InSb3O6(PO4)2 in P1; r2SCAN+rVV10; volume 11.5 Å³ per atom
TiIrPt2 in P4/mmm; r2SCAN; bulk modulus B 282 GPa